[GGA-PBEsol] amorphous InGaZnO4 with 6.9 OH per nm², band of the antisymmetric W-F stretch of F bonded to W (the higher in wavenumber of 2 such; 2 modes per cell) at the reacting site after the step O-WF5* + H2O → O-WF4(OH)* + HF (earlier: WF6 binds at O-H and loses F as HF), 1.2 nm² cell (remark: such values missed their lab check in r2SCAN+rVV10; one small patch, and a learned potential made the glass; the product may have lower forms; less sure, as it couples to atoms that were held): intensity-weighted mean harmonic frequency = 556 cm^-1
[r2SCAN+rVV10 on rev-vdW-DF2 geometries] bare (111)-oriented gold surface, ordered monolayer of the carboxylic acid C12H24O2 (R-COOH → RCOO* + ½ H2, R = undecyl), 4.58 molecules per square nanometre, with 1 in the computational cell (remark: this kind of calculation missed its lab check; such changes were mostly too negative; without the herringbone reconstruction): change in work function after coating (Δφ) = -0.68 eV
[PBEsol on r2SCAN geometries] HfC [Fm-3m, No. 225], Sb diffusing by the vacancy mechanism, on the Hf sublattice, in a pair with one Hf vacancy (remark: not checked against measurements): impurity–vacancy binding energy (positive if attractive) = 2.69 eV
[GGA-PBEsol] pristine Ge(001)(2×1), band of the bend of SiH bonded to two Cl and Ge (the lower in wavenumber of 2 such; one mode per cell) at the reacting site after the step SiH2Cl2(g) → SiHCl2* + H* (at the two atoms of one dimer (bare Ge and bare Ge)), supercell cross-section 2.6 nm² (remark: not checked against measurements; the product may have lower forms): absolute IR intensity A per cell (E-field perpendicular to the surface) = 71 km/mol
[ωB97M-V//r2SCAN+rVV10] hydroxylated (0001) slab of hexagonal La2O3 bearing 10.0 OH per square nanometer of surface, reaction O-H* + O-ZrCl3* → (O)2ZrCl2* + HCl (later ligand exchange; following O-H* + ZrCl4 → O-ZrCl3* + HCl; the grafted Zr is bonded to one O and two OH of the surface), periodic surface cell, 1.20 nm² (remark: not checked against measurements): E_rxn to the isolated products, best site sampled = 1.87 eV
[rev-vdW-DF2] the reaction Si3H8* + Cl* → SiH3SiH2SiH2* + HCl* on Ru/Si-terminated CsCl-type RuSi(110) precovered with 7.2 Cl per nm², 0.97 nm² cell (remark: not checked against measurements; the surface itself rearranges; the layer rearranges into a higher form than its reference, and a lower one may exist; it may split as it lands; an adsorbed state may be short-lived): ΔE_rxn (species adsorbed separately) = 0.99 eV
[r2SCAN ΔSCF on r2SCAN+rVV10 geometries] hydroxylated anatase TiO2(001) surface (4.7 terminal OH/nm²), C atom (bonded to 2 H, C and P) of intact adsorbed BuPO3H2, surface coverage 0.78 nm⁻² (remark: its lab check passed, but had no case like this; the real surface's full reconstruction is left out): binding energy Eb of the carbon 1s level with respect to the vacuum level of the surface without adsorbates (calibrated to one measured line) = 290.68 eV
[HSE] alpha-quartz SiO2 [P3221], Zr on Si's site next to interstitial H, in its lowest form at each charge (remark: not checked against measurements): relaxation volume in charge state -1 with the Fermi level at the valence band maximum = 29.5 Å3, relaxation volume for q = -1, EF at the CBM = 12.6 Å3, dE_f/dε_∥ ((001) biaxial strain, tension positive, charge state -1, EF = E_VBM) = -92 meV/%, minimum ∂E_form/∂ε over orientations, uniaxial tension along [100] with lateral relaxation, charge state -1, Fermi level at Ev = -77 meV/%, maximum strain derivative of the defect formation energy over orientations, uniaxial tension along [100], charge state -1, Fermi level at the VBM = -7 meV/%
[LAK on r2SCAN geometries] amorphous oxide of Ga and Zn in the atomic ratio 2:1, O atom (bonded to 1 Ga and 2 Zn; 3.52 Å from the defect) at interstitial H (charge -1; as H on metal; nearest metals Zn at 1.6 Å, Ga at 1.8 Å, Ga at 2.9 Å, Zn at 3.1 Å and Zn at 3.2 Å) (remark: such values missed their lab check; a learned potential made the glass; usually not the lowest form at this charge): ¹⁷O quadrupole coupling constant (C_Q) = 4.10 MHz
[harmonic transition-state theory on optB88-vdW//rev-vdW-DF2] the reaction SiH2Cl2* → SiHCl2* + H* on Co/Si-terminated CoSi(100) precovered with 1.9 (EtCp) per nm², 1.56 nm² cell (remark: the same calculation in rev-vdW-DF2 missed its lab check on clean surfaces' barriers; it may split as it lands): log10 of the forward rate constant in s⁻¹ at 200 °C = 11.0, log10 of the forward rate constant in s⁻¹ at 300 °C = 11.4, log10 of the forward rate constant in s⁻¹ at 400 °C = 11.7
[HSE06 on r2SCAN geometries] amorphous oxide of In and Ga in the atomic ratio 2:1, In atom (bonded to 5 O; 3.63 Å from the defect) at an O vacancy holding one H (charge +1; as H on metal; the missing O was bonded to 2 In and 1 Ga; nearest metals Ga at 1.9 Å, In at 2.1 Å, In at 2.2 Å, In at 3.4 Å and In at 3.6 Å) (remark: such values missed their lab check, which had only other elements; a learned potential made the glass): ¹¹⁵In quadrupolar coupling constant C_Q = 324 MHz
[LAK on r2SCAN geometries] amorphous In2O3, H atom (neighbours In at 1.89 Å (which has 5 O), In at 1.98 Å (5 O); nearest O at 2.74 and 2.77 Å) at an O vacancy holding one H (charge +1; as H on metal; the missing O was bonded to 4 In; nearest metals In at 2.3 Å, In at 2.4 Å, In at 2.5 Å, In at 2.6 Å and In at 3.5 Å) (remark: such values missed their lab check, which had only other elements; a learned potential made the glass): electric quadrupole coupling constant C_Q of the ²H nucleus = 0.062 MHz, electric field gradient asymmetry parameter = 0.07
[PBEsol on r2SCAN+rVV10 geometries] KTaO3 perovskite, (111) epitaxial film at a biaxial misfit strain of -2%, R-3m phase, pseudocubic axes chosen so that a ≤ b ≤ c (remark: not checked against measurements): a-axis Born effective charge averaged over the K atoms = 1.15 e, bb component of the Born effective charge tensor averaged over K sites = 1.15 e, mean cc component of the Born effective charge tensor of K = 1.15 e, a-axis Born effective charge averaged over the Ta atoms = 8.73 e, bb component of the Born effective charge tensor averaged over Ta sites = 8.73 e, mean cc component of the Born effective charge tensor of Ta = 8.73 e
[GGA-PBEsol] one adsorbed H atom on an Ru(10-10) substrate: nearest Ru neighbor distance in the transition-state geometry of the most favorable hop = 1.75 angstrom, saddle-point height over the outermost atom of the clean surface, lowest-energy hopping path = 0.89 angstrom, q_Bader at the saddle point of the easiest hop = -0.19 e, absolute Hirshfeld spin moment of the adatom at the saddle point of the easiest hop = 0.00 Bohr magnetons
[HSE] H_i near the HfO2/InP(001) interface with In termination, 0.5 Å into the amorphous HfO2 from interface 2, the lower cation-terminated (001) face of InP against HfO2, bonded to 1 H at charge +1, bonded to 1 Hf + 1 In at charge -1, Fermi level at the VBM of InP, against H2 molecules (remark: one site in one model; not checked against measurements): E_form(q = -1) = 1.91 eV
[ωB97M-V//ωB97X-D3(BJ)] protolytic elimination of HF from GaClF2 + HCl to form GaCl2F in the gas phase (remark: this method missed its lab check on activation energies; the saddle lies below the separated products): singlet TS enthalpy relative to isolated reactants (T = 298 K) = -30.4 kJ/mol
[HSE] monoclinic ZrO2 [P21/c, No. 14], Sr_Zr-Ge_Zr, charge -1, spin 1/2, about C1 symmetry, nucleus: Zr with 7 O at 2.00 to 2.36 Å, 2.15 Å from the atom with the most spin (remark: this charge is never the stable one): quadrupole interaction constant eQV_zz/h for zirconium-91 = -43.6 MHz, asymmetry parameter η = 0.77, ∫(ρ↑ − ρ↓) dV over the atom's Voronoi cell = -0.017 electrons, s-orbital spin population in the atom's PAW sphere = -0.003 electrons, local p-channel spin population (PAW-sphere projection) = -0.001 electrons, d-projected spin magnetization within the atom's PAW sphere = -0.013 electrons
[B3LYP-D4/C-PCM with 12 explicit outer waters] aqueous [Cd(C2H7NO)2(H2O)2]²⁺ ion, octahedral, singlet, ligand bound by 2 alcohol OH and 2 amine N, protonated at coordinated alcohol O ×2; ligand, in any protonation state: ethanolamine: average Cd–N(amine) bond length = 2.267 angstrom, mean Cd–OH(alcohol) bond length = 2.497 angstrom, ⟨r(Cd–OH2)⟩ = 2.401 angstrom, number of hydrogen bonds donated to outer-sphere water molecules = 7, no. of H-bonds accepted from outer H₂O = 4
[r2SCAN+rVV10] bare monoclinic HfO2(001), C atom (bonded to H, 2 C and Hf; one of 5 alike) of intact adsorbed HfCp(NMe2)3, coverage 0.95 per nm² (remark: the surface is metastable, as it has a lower form; partly dissociated, with a bond stretched by over 18%; a bond of the surface opens): bond distance R(C–H) = 1.08 angstrom, smallest bond length d(C–C) = 1.41 angstrom, largest bond length d(C–C) = 1.42 angstrom, bond distance R(C–Hf) = 2.55 angstrom, z coordinate relative to the highest non-hydrogen atom of the slab without adsorbate = 2.6 angstrom
[detailed balance with unit sticking on rev-vdW-DF2] Al(hfac)(CH3)2 adsorbed on Al/Cu-terminated η2-CuAl(001) (axes b < c < a), hfac: hexafluoroacetylacetonate (remark: this method missed its lab check on binding energies): desorption rate constant at 200 °C, log10(k/s⁻¹) = -9.0, desorption rate constant at 300 °C, log10(k/s⁻¹) = -3.9, desorption rate constant at 400 °C, log10(k/s⁻¹) = -0.4
[r2SCAN-D4//ωB97X-D3(BJ)] the gas-phase protolysis WO2Cl2 + PH3 → WO2(PH2)Cl + HCl (remark: the same calculation in ωB97M-V missed its lab check on activation energies): singlet TS enthalpy relative to isolated reactants (T = 298 K) = 104.5 kJ/mol
[rev-vdW-DF2] AlH(CH3)2 adsorbed on Al-terminated θ-CuAl2(001) precovered with 6.8 I per nm², 1.46 nm² cell (remark: this method missed its lab check on clean surfaces; the surface itself rearranges; an adsorbed state may be short-lived): ΔE_ads (negative for stable adsorption) = -1.11 eV
[LAK on r2SCAN geometries] amorphous oxide of In and Zn in the atomic ratio 1:2, In atom (with a share of the trapped electrons; neighbours O at 2.07, 2.08 and 2.32 Å; nearest metal In at 2.79 Å; 3.04 Å from the defect) at interstitial H (charge -1; as a hydroxyl; nearest metals Zn at 2.3 Å, Zn at 2.4 Å, In at 2.8 Å, Zn at 3.0 Å and In at 3.0 Å) (remark: such values missed their lab check, which had only other elements; a learned potential made the glass; it may ionize in a larger cell; metals trap two of the electrons, and in HSE06 such forms are almost never as stable as charge +1): ¹¹⁵In quadrupolar coupling constant C_Q = 371 MHz, electric field gradient asymmetry parameter = 0.33
[r²SCAN] SiGe (F-43m) with O on 3.12% of the Si sites (7.3×10²⁰ cm⁻³), ordered alloy, periodic array of neutral dopants, at the undoped r2SCAN lattice, site symmetry 3m (remark: not checked against measurements; another form is close in energy, and other methods may prefer it): average bond length around O = 2.287 angstrom, shortest O nearest-neighbor distance = 2.048 angstrom, maximum nearest-neighbour distance of O = 3.004 angstrom, displacement Δr of O relative to the host lattice site = 0.70 angstrom, average first-nearest-neighbor (1NN) distance at the host site prior to substitution = 2.402 angstrom, mean lattice strain Δa/a on cell relaxation = -0.326 %
[RPBE//rev-vdW-DF2] SiH3CH3 adsorbed on the Si-terminated Mo3Si(110) surface pre-covered by 11.1 C nm⁻², cell cross-section 1.35 nm^2 (remark: the layer has a lower arrangement that the search missed; may include a further rebuilding of the surface; a rough estimate, and no saddle): barrier to passage of the molecule through the surface layer, measured from the gas phase = 0.77 eV
[HSE] B-Ta2O5, Sn_Ta (remark: the carriers may be the host's own; a charge may not be stable; not checked against measurements): max. stable charge state q = 1 e
[rev-vdW-DF2] Al(111) with no preadsorbed species, band of the antisymmetric C-H stretch of CH3 bonded to C (4 modes per cell) at the reacting site after the step Ru(dmbd)(CO)3 → Ru(dmbd)(CO)2* + CO* (dmbd = 2,3-dimethylbutadiene), supercell cross-section 1.1 nm² (remark: not checked against measurements; the product may have lower forms): absolute IR intensity A per cell (E-field perpendicular to the surface) = 8.8 km/mol
[r2SCAN+rVV10//rev-vdW-DF2] SiHCl3* → SiCl3* + H* on Cl-precovered, Si-terminated TaSi2(10-12) (7.9 Cl/nm²), cell cross-section 1.53 nm^2 (remark: the same calculation in rev-vdW-DF2 missed its lab check on clean surfaces' barriers; the surface itself rearranges; the layer rearranges into a lower form than its reference; counts from the reactant's rearranged layer; the top may be too high, as its layer is in a higher form than the reactant's; may include a further rebuilding of the surface): barrier height from the adsorbed reactant to the transition state = 1.81 eV
[HSE06+D3(BJ)//r2SCAN+rVV10] single Na adatom on clean AlN(10-10) (remark: the same calculation in r2SCAN+rVV10 missed its lab check on metal adatoms): ΔE_ads from the free atom (negative = exothermic) = -1.452 eV
[r2SCAN+rVV10] dimerized (100) face of Si0.5Ge0.5, each dimer carrying OH on its silicon atom and H on its germanium atom, with the OH groups zigzagging from side to side along the row, N atom (bonded to 2 C and Hf, and to Si of the surface) of intact adsorbed Hf(NMe2)4, surface coverage 0.82 nm⁻² (remark: one random arrangement of the alloy; at best metastable, as a reacted form is lower): smallest bond length d(N–C) = 1.47 angstrom, d_max(N–C) = 1.49 angstrom, bond distance R(N–Hf) = 2.30 angstrom, N(adsorbate)-Si(surface) bond distance = 1.90 angstrom, z coordinate relative to the highest non-hydrogen atom of the slab without adsorbate = 0.2 angstrom
[DD-r2SCAN] wurtzite BeO [P63mc], B on Be's site, net spin 0 μB at charge -3 and 1 μB at charge -4, in a metastable form at charge -3 (remark: the same atoms are lower as another defect; an unsure charge correction; such values missed their lab check): vertical emission energy for recombination of a conduction band electron with the defect in charge state -3 = 0.24 eV, E_opt (vertical), electron photoionization to the conduction band from charge -4 = 3.89 eV, classical (Franck-Condon) emission energy for radiative hole capture at charge -4 = 7.82 eV, vertical photoionization energy for hole emission from charge state -3 = 11.48 eV
[HSE06+D3(BJ)//r2SCAN+rVV10] a single Ir adatom on monolayer WS2 (remark: the same calculation in r2SCAN+rVV10 missed its lab check on metal adatoms): ΔE_ads from the free atom (negative = exothermic) = -2.744 eV